Calculated properties

With r2SCAN+U shifted to the HSE06 gap, we obtain for Sr3YCr2O8 in P1, triclinic a linear absorption coefficient (direct transitions, 589 nm) of 4.4 per μm.
With r2SCAN + spin-orbit coupling, we obtain for CB electrons in Bi4GeTe7 in P-3m1, trigonal (remark: The undoped crystal's own electrons and holes change the coefficient by 10 μV/K or more up to 10¹⁹ per cm³ at 300 K, up to 10¹⁹ at 600 K and up to 10²⁰ at 900 K, and the second set's often at heavier doping and lower temperature too. Those values, of which some even have their sign reversed, hang on the gap, and on giving electrons and holes the same relaxation time. r2SCAN can close a real gap. HSE06 gives these bands a gap of 0.01 eV) a peak thermoelectric power factor per relaxation time at 300 K for a thermopower magnitude of 100 μV/K or more of 2.9 ×10¹⁰ W/(m K² s), a peak thermoelectric power factor per relaxation time at 600 K for a thermopower magnitude of 100 μV/K or more of 7.2 ×10¹⁰ W/(m K² s) and a peak thermoelectric power factor per relaxation time at 900 K for a thermopower magnitude of 100 μV/K or more of 14 ×10¹⁰ W/(m K² s).
Calculations on a neutral missing gallium atom in Heusler Co2VGa (Ga-rich) with r²SCAN (remark: ends as Co on Ga's site beside a vacancy of Co) yield a ΔM_tot of 2.9 μB.
With GW (G₀W₀@r2SCAN), we obtain for TlPd3O4 in Fm-3m a computed direct gap Eg^dir of 2.29 eV, a computed Eg^SOC of 1.78 eV and a computed minimum vertical band gap in the presence of SOC of 1.78 eV.
With r2SCAN + spin-orbit coupling, we obtain for CB electrons in silver dicyanamide in P3121, trigonal a Seebeck coefficient at 600 K and a carrier concentration of 1e+18 cm⁻³ of -596 uV/K, a Seebeck coefficient at 600 K and a carrier concentration of 1e+19 cm⁻³ of -398 uV/K, a Seebeck coefficient at 600 K and a carrier concentration of 1e+20 cm⁻³ of -206 uV/K and a Seebeck coefficient at 600 K and a carrier concentration of 1e+21 cm⁻³ of -55 uV/K.
Calculations on CaLaCo in P-3m1, trigonal with r²SCAN yield a Ca 3d partial density of states at the Fermi level per eV per Ca atom of 0.50, a La 5d partial density of states at the Fermi level per eV per La atom of 0.71, a La 4f partial density of states at the Fermi level per eV per La atom of 0.057 and a Co 3d partial density of states at the Fermi level per eV per Co atom of 0.25.
With r²SCAN, we obtain for SrMn2O4 in Pmmn, orthorhombic a Curie–Weiss θ of -342 K.
Calculations on V4Al5 in C2/m, monoclinic with r²SCAN yield an energy above the convex hull of 68 meV/atom.
Calculations on NiIrGe2 in Pmn21, orthorhombic with r²SCAN yield an Ir-site Vzz of 14.4 ×10²¹ V/m² and an asymmetry parameter of the electric field gradient at Ir of 0.08.
Calculations on the AlSb(110)/Sr3BiN(110) heterojunction with r2SCAN+rVV10 with HSE06 band edges (remark: this method missed its lab check) yield an Ev(film) - Ev(substrate) of -0.56 eV.
With r2SCAN+rVV10, we obtain for La6IrSe5 in C2/m, monoclinic a universal anisotropy factor AU of 0.59.
With r2SCAN + spin-orbit coupling, we obtain for ordered Hf0.2Zr0.8Co in P4/mmm, tetragonal a MCA constant of -0.11 MJ/m³ and an anisotropy energy E_ani of -0.022 meV per magnetic atom.
Calculations on CrCoRh6 in P4/mmm, tetragonal with r2SCAN + spin-orbit coupling yield a MCA constant of -0.21 MJ/m³ and an anisotropy energy E_ani of -0.071 meV per magnetic atom.
Calculations on InAs(100) with an AlSb(100) overlayer, lattice match 3 with r2SCAN+rVV10 yield a work of separation (WoS) of 1.96 J/m2 and a potential step due to the interface dipole of 0.18 eV.
With r²SCAN, we obtain for Y4SnC2Bi in P-6m2, hexagonal a daylight transmission at 10 nm thickness of 33 %.
Calculations on iridium at the titanium position in rutile (titanium dioxide) (at the allowed chemical potentials that minimize its formation energy) with r2SCAN with HSE06 band edges (remark: further charges may be stable) yield a formation energy at the VBM for charge state +3 of -2.79 eV, a formation energy at the VBM for charge state +2 of -2.11 eV, a formation energy at the VBM for charge state +1 of -0.98 eV and a formation energy at the VBM for charge state 0 of 0.63 eV.
With r2SCAN+rVV10 and r2SCAN, we obtain for BaSr3Bi2O in I4mm, tetragonal a hole polaron effective mass of 0.39 m₀.
With r²SCAN, we obtain for Zr3CoP2 in P21/m a worst-axis resistivity scaling figure of merit ρ0 × λ of 54.2 ×10⁻¹⁶ Ω m².
With HSE, we obtain for Rb2CaNpO6 in Fm-3m, cubic a maximum magnitude of the atomic-sphere moment μ(O) of 0.32 μB.
With r²SCAN, we obtain for LiPbP3O9 in P-1, triclinic (T = 300 K) a median τ of heat-carrying phonons along the direction of lowest κ of 5.6 ps.
With r2SCAN + spin-orbit coupling, we obtain for CoIr in C2/m, monoclinic an Ir orbital magnetic moment (spin quantization axis along [−0.40 0 1]) of 0.034 μB, an orbital magnetic moment of cobalt with spins along the b axis of 0.099 μB and an orbital magnetic moment of iridium with spins along the b axis of 0.072 μB.
With r²SCAN, we obtain for 197Au Mössbauer spectroscopy of LaAu4Zn2 in I4/mmm, tetragonal a quadrupole splitting ΔEQ of Au of 1.61 mm/s, an Au-site Vzz of 14.7 ×10²¹ V/m² and an asymmetry parameter of the electric field gradient at Au of 0.41.
With r2SCAN + spin-orbit coupling, we obtain for V2Fe3Si in P63/mmc, hexagonal a MCA constant of -0.16 MJ/m³ and an anisotropy energy E_ani of -0.015 meV per magnetic atom.
Calculations on Na on InAlAs2(110) with r2SCAN with HSE06 band edges (remark: this method failed a lab check: a barrier's change between two contacts on one III–V crystal; this method failed a lab check: a barrier's change between two nitrides or other such compounds on Si or Ge) yield a Schottky barrier height for electrons of 0.30 eV.